When the (010) surface plane of Al5PAsSb3 (Imm2) (slab thickness = 6.3 Å) is calculated with SOGGA (remark: doubtful: it includes the strain energy of another functional's geometry), the E_surf is 0.75 J/m².

We ran DFT-r2SCAN on the point defect Ge_Si (site 2 of 5) in SnSi4 (Cm) (substitution level 1/24) and found that its calculated width of the largest electronic gap close to EF is 0.246 eV and its calculated energy gap between occupied and unoccupied states is 0.246 eV.

When an Er atom occupying an Ag lattice site in chalcopyrite AgAlS2 (sublattice concentration 1/8) is calculated with DFT-HSE06 (remark: doubtful), the M_tot per cell is 2.001 μ_B and the maximum atom-resolved spin moment is 2.051 μ_B.

When FeCN2 (P63/mmc) is calculated with DFT-HSE06 (remark: not the ground state), the maximum atom-resolved spin moment is 3.663 μ_B.

When a neutral Se vacancy (5-fold site) in Ca6ZrSe8 (Fm-3m) (30-atom cell) is calculated with DFT-PBEsol (remark: doubtful: the moment doesn't fit the electron count, so bands are partly filled on this k-mesh), the M_tot per cell is 1.51 μ_B and the maximum atom-resolved spin moment is 0.179 μ_B.

When the neutral point defect Mn_i in Cr2MnS4 (P-1) (28 atoms per supercell) is calculated with DFT (LDA) (remark: doubtful: the moment doesn't fit the electron count, so bands are partly filled on this k-mesh), the M_tot per cell is 2.174 μ_B and the maximum atom-resolved spin moment is 3.350 μ_B.

We ran DFT-PBEsol on Ga4CuNi2Y (R-3m) and found that its average volume per atom is 15.0 Å3/atom.

We ran HISS on Pb substituting for Al (3-fold site) in IrAl3 (P63/mmc) (4.17% Pb) and found that its N(E) within ~0.4 eV of EF is 0.097 states/eV per atom.